Simulation summary

- α-quartz silicon(IV) oxide (P3_221), As(Si)–v(Si), 0 charge state, S = 1/2, symmetry close to C1: DD-PBE0 on HSE06 geometries net spin on all the As atoms 0.00 electrons, net spin on all the O atoms 1.00 electrons, net spin on all the Si atoms 0.00 electrons
- wurtzite gallium mononitride, point defect As(N), +1 charge state, S = 1/2, symmetry close to C1: r2SCAN on HSE06 geometries net spin on all the As atoms 0.32 electrons, net spin on all the Ga atoms 0.08 electrons, net spin on all the N atoms 0.59 electrons